Computed values

| formula | case | functional | remark | result |
|---|---|---|---|---|
| a-InGaZnO4 model prepared by cooling at 270 K/ps | Ga atom (with a share of the trapped electrons; neighbours O at 1.85, 1.92 and 1.95 Å; nearest metal In at 2.62 Å; 2.16 Å from the defect) at an O vacancy holding one H (charge -1; as H on metal; the missing O was bonded to 1 In, 1 Ga and 2 Zn; nearest metals Zn at 1.8 Å, In at 2.0 Å, Ga at 2.2 Å, Zn at 2.3 Å and In at 3.4 Å) | HSE06 on r2SCAN geometries | such values missed their lab check; a learned potential made the glass; it may ionize in a larger cell; metals trap two of the electrons, and in HSE06 such forms are almost never as stable as charge +1; includes a lasting rearrangement of the glass | nuclear quadrupole coupling constant C_Q of ⁷¹Ga 18.4 MHz; asymmetry η_Q of the quadrupole coupling tensor 0.64 |
| TiI2 on N/Ti-terminated TiN(100) | - | RPBE//rev-vdW-DF2 | the same calculation in rev-vdW-DF2 missed its lab check | formation energy relative to Ti(s), HI(g) and H2(g) -2.64 eV |
| bilayer of α-In2Se3-type Ga2Se3 (fourfold side up) on α-In2Se3-type Ga2Se3 (fourfold side down) with its upper layer shifted 5/12 of the cell's long diagonal from AbBcA AcBbA stacking | sites lettered from the bottom, anions in capitals, AbBcA BaCcB is at 1/3 | r2SCAN+rVV10 | not checked against measurements | total energy minus that of the AbBcA BaCcB-stacked structure 8.93 meV per unit cell; van der Waals gap (distance between facing atomic planes) 3.285 angstrom; out-of-plane potential difference (top minus bottom, in vacuum) 25.6 mV |
| CO adsorbed on Si-terminated tetragonal WSi2(112) | - | detailed balance with unit sticking on RPBE//rev-vdW-DF2 | the same calculation in rev-vdW-DF2 missed its lab check on binding energies | base-10 logarithm of the desorption rate constant in s⁻¹ at 200 °C 12.5; base-10 logarithm of the desorption rate constant in s⁻¹ at 300 °C 13.1; base-10 logarithm of the desorption rate constant in s⁻¹ at 400 °C 13.4 |
| atomic H on O-precovered Mo(110) (11.4 O/nm²) | A = 1.75 nm² | r2SCAN+rVV10//rev-vdW-DF2 | the same calculation in rev-vdW-DF2 missed its lab check on clean surfaces; the layer has a lower arrangement that the search missed; the clean surface's cell may differ in width | adsorption energy difference from the bare surface (positive if weaker) 0.28 eV |
| a-HfO2 surface, F surface density 6.7 nm⁻² | reaction HfBr2* + F* + HBr(g) → HfBr3* + HF(g) at a top Hf atom (originally bonded to 5 F and 1 O), cell area 1.19 nm² | r2SCAN+rVV10 | not checked against measurements; a state may be metastable; one patch of a glass that a learned potential made; the surface is metastable, as it has a lower form | reaction energy for uptake of the ligand 0.30 eV |
| H2S on fluorinated α-Al2O3(0001) with 15.3 bridging F/nm² | undissociated, 0.73 molecules/nm² | RPA@PBEsol//r2SCAN+rVV10 | not checked against measurements | electronic adsorption energy ΔE_ads, exothermic negative -0.10 eV |
| amorphous SiO2 with 4.1 OH per nm² | reaction [C2H3O2]* + Ru(EtCp)(NC4H4) → EtCp* + [C2H3O2]Ru(NC4H4) (Ru(EtCp)(NC4H4) = (ethylcyclopentadienyl)(pyrrolyl)ruthenium) at a full inhibitor layer of acetic acid (bound by AcOH + OH* → C2H3O2* + H2O; 3.4 per nm²), less one molecule per cell,, 1.45 nm² cell | ωB97M-V//r2SCAN+rVV10 | not checked against measurements; one patch of a glass that a learned potential made; the slab has a lower form | energy of the adsorbed products relative to the separated reactants 1.52 eV; reaction energy to the fully separated products, referenced to the separated reactants 3.02 eV |
| elementary step cyclo[C(CHC)CHCHCHCHCH]* → cyclo[C(CHC)CHCCHCHCH]* + H* on the Ru(0001) surface | - | harmonic transition-state theory on r2SCAN+rVV10//rev-vdW-DF2 | the same calculation in rev-vdW-DF2 missed its lab check on barriers | base-10 logarithm of the forward reaction rate constant in s⁻¹ at 200 °C 5.4; base-10 logarithm of the forward reaction rate constant in s⁻¹ at 300 °C 6.7; base-10 logarithm of the forward reaction rate constant in s⁻¹ at 400 °C 7.7; log10 of the backward rate constant in site⁻¹ s⁻¹ at 300 °C and unit coverages 8.1 |
| amorphous In-Ga-Zn-O (In:Ga:Zn = 2:1:2) | Zn atom (bonded to 4 O at 1.93 to 2.04 Å), pristine, quenched model 2 | HSE06 on r2SCAN geometries | such values missed their lab check; a learned potential made the glass | C_Q(⁶⁷Zn) 15.4 MHz |
| monoclinic (P21/c) HfO2 with Al on 12.5% of the cation sites and compensating vacancies on 3.12% of the O sites, with the dopants filling adjacent cation planes in turn, normal to the polar phase's a axis | stress-free, Hf28Al4O62 cell | HSE06 | not checked against measurements | mean electronic dielectric constant 4.10 |
| the reaction AlCl* → Al* + Cl* on Al-terminated Al3Ta(110) | - | r2SCAN+rVV10//rev-vdW-DF2 | this method puts whole depositions too far uphill | reaction energy with each species adsorbed separately -0.22 eV |